Calculated properties

At the r2SCAN+rVV10 level, polar orthorhombic (Pca21) ZrO2 with Ca on 3.12% of the cation sites and compensating vacancies on 1.56% of the O sites ((001) epitaxial film, biaxial strain of +2%, alloy modelled by one Zr31CaO63 SQS, spatially uniform switching by oxygen transit through the metal planes, via Pbcm) (remark: this method missed its lab check; real films switch at far lower fields) shows an intrinsic Ec from the steepest slope of the path (forward) of 14.2 MV/cm and an intrinsic switching field from the maximum slope of the energy path, backward of 14.2 MV/cm.
According to harmonic transition-state theory on optB88-vdW//rev-vdW-DF2, the reaction Ru(EtCp)(dmpd)* + O* → Ru(dmpd)* + cyclo[C(CH2CH3)(O)CHCHCHCH]* on Ru(0001) (dmpd: 2,4-dimethylpentadienyl) (remark: the same calculation in rev-vdW-DF2 missed its lab check on barriers; a lower path, on which other bonds change too, may exist; only an estimate, as no saddle converged) has a log10 kb (s⁻¹ per site, unit coverages) at 300 °C of -12.0.
At the r²SCAN level, F at an interstitial site in a-InGaZnO4 (fluoride site in the -1 state, F–cation distances 1.92 Å (Ga) and 2.12 Å (Zn), EF at the CB edge, ref. ½F2) (remark: a learned potential made the glass; not checked against measurements; one site in one model) shows a formation energy of the defect in the -1 charge state of -3.15 eV.
According to rev-vdW-DF2, *Mo(CO)4 → *Mo(CO)3 + *CO on the Si-terminated (110) facet of Mo3Si (remark: this method missed its lab check; no saddle, as the path falls straight to the products) has a forward barrier on the proposed reaction coordinate, measured from the adsorbed reactant of 0.33 eV.
According to r2SCAN+rVV10//rev-vdW-DF2, NH adsorbed on Mo/Si-terminated tetragonal MoSi2(110) (remark: the same calculation in rev-vdW-DF2 missed its lab check) has a formation energy referenced to gas-phase NH3 and H2 of -0.95 eV.
According to ωB97M-V//r2SCAN+rVV10, the reaction N-H* + ZnEt2 → N-ZnEt* + C2H6 (first ligand exchange) on AlN(10-10) surface with every top-layer Al capped by one NH2 and every top-layer N capped by one H (in-plane supercell area 0.93 nm²) (remark: not checked against measurements) has an adsorption energy prior to reaction, negative for binding of -0.77 eV, a ΔE_rxn from the separated reactants to the separated products of -1.53 eV, a reaction energy ΔE, separated reactants → separated products, at the most favorable site found of -1.60 eV, a pre-desorption reaction energy, from separated reactants to adsorbed products of -1.84 eV and an E_des (product) of 0.31 eV.
At the DD-PBE0 on HSE06 geometries level, a vacancy of Si in 4H-SiC [P63mc] (4H polytype, charge -1, spin 3/2, on the hexagonal site of Si, about C3v symmetry) (remark: such values missed their lab check; not corrected for spin contamination; values under 150 MHz may be the supercell's) shows an electron spin dipole-dipole part of the fine-structure parameter D of 15 MHz and a magnitude of the spin-spin contribution to the fine-structure parameter E of 0.00 MHz.
According to r2SCAN-D4//ωB97X-D3(BJ), the electron-attachment-induced cleavage of vapor-phase MnO3Cl into neutral MnO3 and the atomic chlorine anion (remark: not checked against measurements; the double hybrid and the other functionals disagree) has a thermodynamic threshold (T = 0 K) of -0.67 eV.
At the PBE0-D3(BJ)//ωB97X-D3(BJ) level, the gas-phase dissociation Rh(thd) → Rh + thd (thd: 2,2,6,6-tetramethyl-3,5-heptanedionato) (remark: not checked against measurements; a ground state's spin is unsure; an atom's spin-orbit lowering may be too small) shows a bond dissociation energy (BDE) at 0 K of 3.29 eV.
At the r2SCAN+rVV10 level, one Ag atom on free-standing graphene with a single C vacancy under 6% biaxial tensile strain (adatom at its adsorption site, supercell with 71 sheet atoms) shows a Φ (atom side) of 4.47 eV.
At the transition-state theory with Eckart tunneling on ωB97M-V//ωB97X-D3(BJ) level, the gas-phase proton-transfer reaction NiCl2 + HCOOH → Ni(HCOO)Cl + HCl (remark: this method missed its lab check on rates; overstated, as the saddle lies below the reactants) shows a log10 k at 100 °C (high-pressure limit, k in cm³ molecule⁻¹ s⁻¹) of -10.8, a log10 k at 200 °C (high-pressure limit, k in cm³ molecule⁻¹ s⁻¹) of -11.3, a log10 k at 300 °C (high-pressure limit, k in cm³ molecule⁻¹ s⁻¹) of -11.6 and a log10 k at 400 °C (high-pressure limit, k in cm³ molecule⁻¹ s⁻¹) of -11.8.
At the ωB97M-V/SMD//B3LYP-D4 level, the first transition state in the aqueous cleavage of the Si-C bond of Si(OH)F2-CH2SiH3 (a cluster model of SiC or SiCO) by HF (3 further explicit waters, etchant at 1 mol/L, associative path; at this point: Si-F forms and 2 H transfers) shows a Wiberg bond order between the central Si and the leaving C of 0.79, an intrinsic atomic orbital (IAO) charge on the Si center of 1.91 e, a charge of the departing C atom in the intrinsic atomic orbital basis of -1.13 e and a Si-F Wiberg bond order (forming bond) of 0.20.
At the BEEF-vdW on rev-vdW-DF2 geometries level, an ordered monolayer of the thiol C8H18S (R-SH → RS* + H*, R = octyl, H* on a surface anion) on pristine anatase TiO2(101) (surface density 5.17 molecules per nm², 2 in each cell) (remark: not checked against measurements; protons moved, so the layer isn't quite the equation's product) shows an energy change per molecule on reaction of the gas with the uncoated surface (negative if energy is released) of -0.75 eV.
According to GGA-PBEsol, (Mg, Si)-codoped w-GaN with Mg on 8.33% and Si on 8.33% of cation sites (zero stress, one Ga40Mg4Si4N48 special quasirandom structure (SQS)) (remark: not checked against measurements) has a thickness-extensional coupling factor squared, k_t² of 1.7 %.
According to rev-vdW-DF2//r2SCAN+rVV10, the removal of one surface atom as GeCl4(g) on Si0.5Ge0.5(100)-(2×1), with one H on each dimer atom, after replacing 4.9 H per nm² by Cl (1.23 nm² cell) (remark: not checked against measurements; an upper bound; one random arrangement of the alloy) has a minimum removal energy over the sites sampled, any ligands coming from the surface of 6.33 eV.
At the LDA on r2SCAN+rVV10 geometries level, a free-standing (110) film of 3 cation layers cut from cubic (Fm-3m) HfO2 (bare, held to its symmetry) (remark: not checked against measurements; keeps its phase only while its symmetry is held) shows a surface energy σ (mean of both faces) of 2.08 J/m^2, a ΔE_tot w.r.t. the bulk P21/c phase of 1719.7 meV per cation and an absolute electrostatic potential energy difference between the vacuum regions on either side of the slab of 0.00 eV.
According to r2SCAN+rVV10, yttrium replacing zirconium paired with a vacancy of oxygen at the 180-degree domain wall on (010) in polar orthorhombic (Pca21) ZrO2 (tetragonal mode unflipped at the wall, zero polar-layer shift, total defect charge +1, sites (0, 0, 0) and (0.25, -0.25, 0.25) of the nonpolar prototype cell, 3-fold O site, areal pair density 1/(54 Å²)) (remark: not checked against measurements; the defect's form is only metastable; uncorrected for its images' field, which can attract the wall) has a magnitude of the energy change of the defect from one domain to the other of 0.049 eV.
At the CCSD(T)-corrected RPA+rSE//r2SCAN+rVV10 level, NH3 at the CH3-terminated Si(111) surface, one CH3 per topmost Si (associative (non-dissociative) adsorption at 0.87 nm⁻²) (remark: not checked against measurements) shows a binding energy to the surface (negative if bound) of -0.11 eV.
According to r²SCAN, an Ir-on-Al substitution in sapphire (aluminium oxide) (net spin moment: 1 μB for charge -1, 2 μB for charge -2) (remark: one charge is never the lowest (negative U); the spin is unsure) has a ΔQ in the one-dimensional configuration coordinate diagram (-1/-2) of 3.02 amu^½ Å and a maximum displacement of any atom between the q = -1 and q = -2 geometries of 0.17 angstrom.
According to transition-state theory on optB88-vdW//r2SCAN+rVV10, the reaction C8H11O3Si* + H* → C8H12O3Si at a full inhibitor layer of trimethoxy(phenyl)silane (bound by SiPh(OMe)3 + H* → SiC8H11O2* + CH4O; 2.1 per nm²) on amorphous SiO2 with 4.1 OH per nm² (1.45 nm² cell) (remark: r2SCAN+rVV10 missed its lab check on layers' densities and losses; one patch of a glass that a learned potential made; the reference surface relaxed to a lower form; the slab has a lower form; with estimated vibrations) has a common logarithm of the net per-site reaction rate in s⁻¹ at 150 °C, competition from other reactions ignored of -16.2, a common logarithm of the net per-site reaction rate in s⁻¹ at 250 °C, competition from other reactions ignored of -9.4, a common logarithm of the net per-site reaction rate in s⁻¹ at 350 °C, competition from other reactions ignored of -4.8 and a common logarithm of the net per-site reaction rate in s⁻¹ at 450 °C, competition from other reactions ignored of -1.5.
At the PBE0-D3(BJ)//ωB97X-D3(BJ) level, the gas-phase dissociative ionization e⁻ + CH2(SiMe3)2 → (CH3)3SiCH2Si(CH2)(CH3)2⁺ (rearranged) + H + 2 e⁻ (parent molecule: bis(trimethylsilyl)methane) (remark: not checked against measurements) shows a thermodynamic threshold (T = 0 K) of 9.91 eV.
At the r²SCAN level, m-ZrO2 (space group P21/c) with substitutional Sc at 3.12% of cation sites and F at 1.56% of anion sites (zero stress, one Zr31ScO63F special quasirandom structure (SQS)) (remark: not checked against measurements) shows a shortest pseudocubic lattice parameter of 5.157 angstrom, a second-longest pseudocubic lattice parameter of 5.216 angstrom and a largest of the three pseudocubic cell lengths of 5.336 angstrom.
At the HSE06 on r2SCAN+rVV10 geometries level, wurtzite AlN with Hf on 4.17% of the cation sites and C on 4.17% of the anion sites (stress-free, one quasi-random Al46Hf2C2N46 cell, uniform polarization reversal through the layered hexagonal structure) (remark: not checked against measurements) shows an energy barrier to polarisation reversal, ΔEb of 203.1 meV per formula unit.
According to r2SCAN on r2SCAN+rVV10 geometries, one He atom in hydrogenated amorphous silicon nitride (SiN:H) with 20% H (modelled as Si44N62H26) (at one cell's bottleneck, in a ring of 10 Si and 10 N atoms, centred 1.69 Å from the nearest atom of the undisturbed glass, closest contact He to H 1.94 Å) (remark: not checked against measurements; the glass is a bond-switching model) has an overall permeation barrier along the optimal minimum-energy path (MEP) through the glass, referenced to the isolated gas species of 0.37 eV and a diffusion barrier (highest point on the lowest-barrier path through the glass, relative to the lowest-energy site) of 0.38 eV.
According to r²SCAN, interstitial O in amorphous In-Ga-O with an In/Ga atomic ratio of 1/1 (at a site where it rests at charge 0 as a peroxide ion, with O bonded to Ga at 1.97 Å, In at 2.23 Å, In at 2.53 Å, and O bonded to Ga at 1.85 Å, In at 2.34 Å, Fermi level at the conduction band minimum, against ½O2) (remark: a learned potential made the glass; not checked against measurements, and a related check on crystals missed; one site in one model) has a formation energy of the defect in the 0 charge state of 0.97 eV and a formation energy of the defect in the -2 charge state of -1.20 eV.
At the transition-state theory on r2SCAN+rVV10 level, the etch step *AlF2 + *F → AlF3(g) (the Al is an adatom, and takes F from the terrace) on Al(111) with 3.6 F per nm² on its terrace (1.10 nm² cell) (remark: not checked against measurements; a higher saddle may lie on the way; the products lie above the transition state) shows a log10 of the rate constant for crossing the barrier (in s⁻¹) at 25 °C of 9.9, a log10 of the rate constant for crossing the barrier (in s⁻¹) at 250 °C of 11.4 and a log10 of the rate constant for crossing the barrier (in s⁻¹) at 600 °C of 12.1.
At the HSE06 on r2SCAN geometries level, an In atom (bonded to 6 O at 2.11 to 2.40 Å) in a-In–Ga–Zn–O with cation ratio In:Ga:Zn = 2:2:1 (defect-free quenched configuration #3) (remark: such values missed their lab check, which had only other elements; a learned potential made the glass) shows a ¹¹⁵In NMR quadrupolar coupling parameter C_Q of -249 MHz.
According to HSE, ZrO2 (polar orthorhombic, No. 29) doped with La and Nb on 3.12% and 3.12% of the cation sites respectively (zero stress, one Zr30LaNbO64 special quasirandom structure (SQS)) (remark: not checked against measurements) has a theoretical band gap (counting any defect levels) of 4.77 eV.
According to dielectric-dependent range-separated hybrid r2SCAN, free-standing single layer of 1T-HfS2 with one adsorbed oxygen atom (remark: the same atoms are lower as another defect; one charge is never the lowest in HSE06 (negative U); such values missed their lab check) has a (2+/+) defect level above the top of the valence band of 0.58 eV, a (2+/+) defect level below the bottom of the conduction band of 2.47 eV, an ε(+2/+1) vs. vacuum of -6.91 eV, a (+/0) defect level above the top of the valence band of 0.45 eV, a (+/0) defect level below the bottom of the conduction band of 2.61 eV and an ε(+1/0) vs. vacuum of -7.05 eV.
At the r²SCAN level, the complex formed by interstitial O and a W-on-Hf substitution in HZO [Pc] (chemically ordered alloy, most stable configuration at every charge state) (remark: the supercell may bias an open shell's anisotropy; not checked against measurements) shows a dE_f/dε_∥ ((001) biaxial strain, tension positive, charge state -1, EF = E_VBM) of -42 meV/% and a ∂E_form/∂ε for [100] uniaxial loading with free lateral relaxation, tensile strain positive, charge -1, Fermi energy at the VBM of -23 meV/%.
According to r2SCAN + SOC + Boltzmann transport with a constant mean free path, Al3Ir [P6_3/mmc] (r2SCAN-optimized geometry) (remark: the same calculation in r2SCAN missed its lab check) has an apparent carrier concentration from the magnitude of the mean Hall coefficient at 295 K of 3.04 ×10²² cm⁻³ and a Hall-effect mobility at 295 K per nm of carrier mean free path of 0.731 cm² V⁻¹ s⁻¹.
According to optB88-vdW//r2SCAN+rVV10, the reaction [C5H7O2]* + Mo(C6H6)2 → [C5H7O2]Mo(C6H6)* + C6H6 at a full inhibitor layer of acetylacetone (enol) (bound by Hacac → C5H7O2* + ½ H2; 3.4 per nm²), less one molecule per cell, on bare TiN(100) (1.78 nm² cell) (remark: not checked against measurements; a structure isn't fully relaxed) has a ΔE, separated reactants → adsorbed products of 0.09 eV and a ΔE_rxn (separated reactants → separated products) of 0.52 eV.